{"formula": "HCN adsorbed on Ru(10-15)", "xc": "detailed balance with unit sticking on RPBE//rev-vdW-DF2", "remark": "the same calculation in rev-vdW-DF2 missed its lab check on binding energies", "log10 of the desorption rate constant in s⁻¹ at 200 °C": -1.3, "log10 of the desorption rate constant in s⁻¹ at 300 °C": 1.9, "log10 of the desorption rate constant in s⁻¹ at 400 °C": 4.2}
{"formula": "CH3CCH adsorbed on Si-terminated Mo3Si(110)", "xc": "detailed balance with unit sticking on r2SCAN+rVV10//rev-vdW-DF2", "remark": "the same calculation in rev-vdW-DF2 missed its lab check on binding energies", "log10 of the desorption rate constant in s⁻¹ at 200 °C": -6.4, "log10 of the desorption rate constant in s⁻¹ at 300 °C": -2.2, "log10 of the desorption rate constant in s⁻¹ at 400 °C": 0.7}
{"formula": "AlFI2 on the γ-TiAl(110) surface terminated by Al", "xc": "detailed balance with unit sticking on r2SCAN+rVV10//rev-vdW-DF2", "remark": "the same calculation in rev-vdW-DF2 missed its lab check on binding energies; some starts fell apart, so it may be short-lived; the slab's lower magnetic state isn't used", "log10 of the desorption rate constant in s⁻¹ at 200 °C": -8.9, "log10 of the desorption rate constant in s⁻¹ at 300 °C": -4.3, "log10 of the desorption rate constant in s⁻¹ at 400 °C": -1.1}
{"formula": "TiF3 adsorbate on (021)-oriented C49 TiSi2 terminated by its Si plane (lattice constants a < c < b)", "xc": "detailed balance with unit sticking on rev-vdW-DF2", "remark": "this method missed its lab check on binding energies; the surface itself rearranges", "log10 of the desorption rate constant in s⁻¹ at 200 °C": -6.2, "log10 of the desorption rate constant in s⁻¹ at 300 °C": -2.0, "log10 of the desorption rate constant in s⁻¹ at 400 °C": 0.9}
{"formula": "CF2O adsorbed on Rh(211)", "xc": "detailed balance with unit sticking on r2SCAN+rVV10//rev-vdW-DF2", "remark": "the same calculation in rev-vdW-DF2 missed its lab check on binding energies; some starts fell apart, so it may be short-lived; the slab's lower magnetic state isn't used", "log10 of the desorption rate constant in s⁻¹ at 200 °C": 5.2, "log10 of the desorption rate constant in s⁻¹ at 300 °C": 7.3, "log10 of the desorption rate constant in s⁻¹ at 400 °C": 8.7}
{"formula": "Al(CH3)2Cl adsorbed on Al-terminated Al3Ta(110)", "xc": "detailed balance with unit sticking on RPBE//rev-vdW-DF2", "remark": "the same calculation in rev-vdW-DF2 missed its lab check on binding energies", "log10 of the desorption rate constant in s⁻¹ at 200 °C": 12.1, "log10 of the desorption rate constant in s⁻¹ at 300 °C": 13.1, "log10 of the desorption rate constant in s⁻¹ at 400 °C": 13.7}
{"formula": "WOF surface species on an WSi2(112) slab (tetragonal, Si-terminated)", "xc": "detailed balance with unit sticking on RPBE//rev-vdW-DF2", "remark": "the same calculation in rev-vdW-DF2 missed its lab check on binding energies", "log10 of the desorption rate constant in s⁻¹ at 200 °C": -32.9, "log10 of the desorption rate constant in s⁻¹ at 300 °C": -24.0, "log10 of the desorption rate constant in s⁻¹ at 400 °C": -17.7}
{"formula": "Co(0001) with adsorbed CH3Cl", "xc": "detailed balance with unit sticking on r2SCAN+rVV10//rev-vdW-DF2", "remark": "the same calculation in rev-vdW-DF2 missed its lab check on binding energies", "log10 of the desorption rate constant in s⁻¹ at 200 °C": 9.5, "log10 of the desorption rate constant in s⁻¹ at 300 °C": 10.4, "log10 of the desorption rate constant in s⁻¹ at 400 °C": 10.9}
{"formula": "I2 surface species on an MoSi2(112) slab (tetragonal, Si-terminated)", "xc": "detailed balance with unit sticking on r2SCAN+rVV10//rev-vdW-DF2", "remark": "the same calculation in rev-vdW-DF2 missed its lab check on binding energies", "log10 of the desorption rate constant in s⁻¹ at 200 °C": 1.3, "log10 of the desorption rate constant in s⁻¹ at 300 °C": 3.7, "log10 of the desorption rate constant in s⁻¹ at 400 °C": 5.4}
{"formula": "Mo(321) with adsorbed CH4", "xc": "detailed balance with unit sticking on rev-vdW-DF2", "remark": "this method missed its lab check on binding energies", "log10 of the desorption rate constant in s⁻¹ at 200 °C": 11.7, "log10 of the desorption rate constant in s⁻¹ at 300 °C": 12.0, "log10 of the desorption rate constant in s⁻¹ at 400 °C": 12.2}
{"formula": "CpH adsorbed on Al-terminated Al3Ti(110)", "xc": "detailed balance with unit sticking on optB88-vdW//rev-vdW-DF2", "remark": "the same calculation in rev-vdW-DF2 missed its lab check on binding energies", "log10 of the desorption rate constant in s⁻¹ at 200 °C": 8.6, "log10 of the desorption rate constant in s⁻¹ at 300 °C": 10.0, "log10 of the desorption rate constant in s⁻¹ at 400 °C": 11.0}
{"formula": "Ir(211) with adsorbed NHNH", "xc": "detailed balance with unit sticking on r2SCAN+rVV10//rev-vdW-DF2", "remark": "the same calculation in rev-vdW-DF2 missed its lab check on binding energies", "log10 of the desorption rate constant in s⁻¹ at 200 °C": -17.0, "log10 of the desorption rate constant in s⁻¹ at 300 °C": -11.1, "log10 of the desorption rate constant in s⁻¹ at 400 °C": -7.0}
{"formula": "Al(CH3)2Cl adsorbate on the Al/Co-terminated CoAl(110) facet", "xc": "detailed balance with unit sticking on rev-vdW-DF2", "remark": "this method missed its lab check on binding energies; some starts fell apart, so it may be short-lived", "log10 of the desorption rate constant in s⁻¹ at 200 °C": 1.4, "log10 of the desorption rate constant in s⁻¹ at 300 °C": 4.2, "log10 of the desorption rate constant in s⁻¹ at 400 °C": 6.0}
{"formula": "H2 adsorbed on Al/Sc-terminated Al3Sc(111)", "xc": "detailed balance with unit sticking on r2SCAN+rVV10//rev-vdW-DF2", "remark": "the same calculation in rev-vdW-DF2 missed its lab check on binding energies", "log10 of the desorption rate constant in s⁻¹ at 200 °C": 11.5, "log10 of the desorption rate constant in s⁻¹ at 300 °C": 11.9, "log10 of the desorption rate constant in s⁻¹ at 400 °C": 12.2}
{"formula": "cyclo[CH2CH2CH2CH2CH2] adsorbed on N-terminated ε-TaN(10-11)", "xc": "detailed balance with unit sticking on optB88-vdW//rev-vdW-DF2", "remark": "the same calculation in rev-vdW-DF2 missed its lab check on binding energies", "log10 of the desorption rate constant in s⁻¹ at 200 °C": 7.8, "log10 of the desorption rate constant in s⁻¹ at 300 °C": 9.2, "log10 of the desorption rate constant in s⁻¹ at 400 °C": 10.2}
{"formula": "CH3CH2CH3 adsorbate on the Al/Ni-terminated NiAl(110) facet", "xc": "detailed balance with unit sticking on rev-vdW-DF2", "remark": "this method missed its lab check on binding energies", "log10 of the desorption rate constant in s⁻¹ at 200 °C": 12.4, "log10 of the desorption rate constant in s⁻¹ at 300 °C": 12.8, "log10 of the desorption rate constant in s⁻¹ at 400 °C": 13.0}
{"formula": "N2 adsorbed on the Mo/N-terminated (001) surface of β-Mo2N", "xc": "detailed balance with unit sticking on optB88-vdW//rev-vdW-DF2", "remark": "the same calculation in rev-vdW-DF2 missed its lab check on binding energies", "log10 of the desorption rate constant in s⁻¹ at 200 °C": 2.6, "log10 of the desorption rate constant in s⁻¹ at 300 °C": 5.0, "log10 of the desorption rate constant in s⁻¹ at 400 °C": 6.8}
{"formula": "SiHF3 adsorbed on Si/Ti-terminated Ti5Si3(0001)", "xc": "detailed balance with unit sticking on rev-vdW-DF2", "remark": "this method missed its lab check on binding energies; the program warned about an electronic state", "log10 of the desorption rate constant in s⁻¹ at 200 °C": -2.6, "log10 of the desorption rate constant in s⁻¹ at 300 °C": 0.8, "log10 of the desorption rate constant in s⁻¹ at 400 °C": 3.1}
{"formula": "CH3CH2CH2CH3 adsorbate on the Al/Rh-terminated RhAl(110) facet", "xc": "detailed balance with unit sticking on optB88-vdW//rev-vdW-DF2", "remark": "the same calculation in rev-vdW-DF2 missed its lab check on binding energies", "log10 of the desorption rate constant in s⁻¹ at 200 °C": 10.1, "log10 of the desorption rate constant in s⁻¹ at 300 °C": 11.0, "log10 of the desorption rate constant in s⁻¹ at 400 °C": 11.7}
{"formula": "C2H4 on Ni-terminated δ-Ni2Si(100), indexed with b < a < c", "xc": "detailed balance with unit sticking on optB88-vdW//rev-vdW-DF2", "remark": "the same calculation in rev-vdW-DF2 missed its lab check on binding energies", "log10 of the desorption rate constant in s⁻¹ at 200 °C": 2.7, "log10 of the desorption rate constant in s⁻¹ at 300 °C": 4.9, "log10 of the desorption rate constant in s⁻¹ at 400 °C": 6.5}
{"formula": "adsorbed cyclo[C(CHCH3)CHCHCHCH] on the Si-terminated CoSi2(111) surface", "xc": "detailed balance with unit sticking on r2SCAN+rVV10//rev-vdW-DF2", "remark": "the same calculation in rev-vdW-DF2 missed its lab check on binding energies", "log10 of the desorption rate constant in s⁻¹ at 200 °C": -2.5, "log10 of the desorption rate constant in s⁻¹ at 300 °C": 1.2, "log10 of the desorption rate constant in s⁻¹ at 400 °C": 3.7}
{"formula": "Pt(111) with adsorbed CH3CH2I", "xc": "detailed balance with unit sticking on r2SCAN+rVV10//rev-vdW-DF2", "remark": "the same calculation in rev-vdW-DF2 missed its lab check on binding energies", "log10 of the desorption rate constant in s⁻¹ at 200 °C": 1.1, "log10 of the desorption rate constant in s⁻¹ at 300 °C": 3.7, "log10 of the desorption rate constant in s⁻¹ at 400 °C": 5.5}
{"formula": "Ni(PF3)4 adsorbed on Ni/Si-terminated NiSi(111)", "xc": "detailed balance with unit sticking on rev-vdW-DF2", "remark": "this method missed its lab check on binding energies", "log10 of the desorption rate constant in s⁻¹ at 200 °C": 12.6, "log10 of the desorption rate constant in s⁻¹ at 300 °C": 13.4, "log10 of the desorption rate constant in s⁻¹ at 400 °C": 13.9}
{"formula": "Ni(111) with adsorbed AlH3", "xc": "detailed balance with unit sticking on optB88-vdW//rev-vdW-DF2", "remark": "the same calculation in rev-vdW-DF2 missed its lab check on binding energies", "log10 of the desorption rate constant in s⁻¹ at 200 °C": -8.0, "log10 of the desorption rate constant in s⁻¹ at 300 °C": -3.8, "log10 of the desorption rate constant in s⁻¹ at 400 °C": -0.8}